Simulation summary

Calculations on trigonal Cs$_{3}$RbAg$_{2}$F$_{9}$ (space group P-3m1) with r²SCAN yield a m$_{e}$* (∥ ab) of 4.8 m_e. With r²SCAN, we obtain for hexagonal ScInS$_{2}$ (space group P6$_{3}$/mmc) a m$_{e}$* (∥ ab) of 0.48 m_e and a conduction-band effective mass along c of 0.72 m_e. Calculations on tetragonal NaLi$_{2}$NpS$_{4}$ (space group I-4m2) with r²SCAN yield a m$_{e}$* (∥ ab) of 3.3 m_e and a conduction-band effective mass along c of 4.6 m_e. Calculations on NH4B3O5 (space group C2/c) with r²SCAN yield an electron effective mass m$_{e}$* at 6° to [101] of 0.54 m_e, an electron mass parallel to the b-axis of 0.65 m_e and an electron effective mass m$_{e}$* at 3° to [10−1] of 0.73 m_e. With r2SCAN+rVV10, we obtain for rhombohedral Na$_{4}$BaBi$_{2}$ (space group R-3m) a m$_{e}$* (∥ ab) of 0.090 m_e and a conduction-band effective mass along c of 0.076 m_e. With r²SCAN, we obtain for monoclinic K$_{2}$PbSc$_{2}$O$_{6}$ (space group C2/m) an electron mass parallel to the b-axis of 0.69 m_e, an electron mass 5° off the a-axis of 0.73 m_e and an effective mass of electrons at an angle of 5° to the normal of the ab plane of 1.4 m_e. With r2SCAN+rVV10, we obtain for monoclinic Ag$_{2}$CdSnSe$_{2}$S$_{2}$ (space group C2) an electron mass parallel to the b-axis of 0.092 m_e, a conduction-band effective mass at 4° from the c axis of 0.096 m_e and a m$_{e}$* at 4° from the (100) plane normal of 0.12 m_e. With r2SCAN+rVV10, we obtain for C12H15Cl2NO2S (space group Cc) a conduction-band effective mass along c of 17 m_e and an electron mass parallel to the b-axis of 26 m_e. Calculations on trigonal CaRhF$_{6}$ (space group P312) with r²SCAN yield a m$_{e}$* (∥ ab) of 21 m_e. Calculations on AlSbO4 (space group Pnc2) with r²SCAN yield a conduction-band effective mass along a of 0.32 m_e, a conduction-band effective mass along c of 0.35 m_e and an electron mass parallel to the b-axis of 0.36 m_e. Calculations on hexagonal Sm$_{3}$AgSiS$_{7}$ (space group P6$_{3}$) with r²SCAN yield a m$_{e}$* (∥ ab) of 1.4 m_e and a conduction-band effective mass along c of 0.61 m_e. With r²SCAN, we obtain for MgBeSn2P4 (space group I-4) a m$_{e}$* (∥ ab) of 0.25 m_e and a conduction-band effective mass along c of 0.53 m_e. Calculations on monoclinic (CO$_{2}$)(Cl$_{2}$) (space group C2/m) with r2SCAN+rVV10 yield an electron effective mass m$_{e}$* at 21° to [10−1] of 5.2 m_e, an electron mass parallel to the b-axis of 12 m_e and an electron effective mass m$_{e}$* at 5° to [101] of 19 m_e. Calculations on monoclinic K$_{2}$LaCeO$_{4}$ (space group P2/m) with r2SCAN+U yield an effective mass of electrons at an angle of 2° to the normal of the ab plane of 0.72 m_e, an electron mass 2° off the a-axis of 0.97 m_e and an electron mass parallel to the b-axis of 1.0 m_e. Calculations on triclinic H$_{3}$BO$_{3}$ with r2SCAN+rVV10 yield a m$_{e}$* at 4° from the (100) plane normal of 0.54 m_e, a conduction-band effective mass at 18° from the c axis of 0.59 m_e and an electron effective mass m$_{e}$* at 13° to [011] of 0.60 m_e. Calculations on monoclinic MgCd$_{2}$TeO$_{6}$ (space group P2$_{1}$/c) with r²SCAN yield an electron effective mass m$_{e}$* at 7° to [10−1] of 0.28 m_e and a m$_{e}$* perpendicular to that axis of 0.27 m_e.